{"formula": "strontium copper phosphide SrCuP", "sg": "No. 194", "case": "substitutional Cd on the Cu site, with 25% cadmium", "xc": "PBE", "electronic density of states near the Fermi level (within about 0.4 eV) [states/eV per atom]": 0.267}
{"formula": "NbW2MoSi8", "sg": "Cmmm", "xc": "r2SCAN+rVV10", "remark": "doubtful: the average over energy may be far from the value at the Fermi level itself, and can even change the other way", "electronic density of states near the Fermi level (within about 0.4 eV) [states/eV per atom]": 0.222}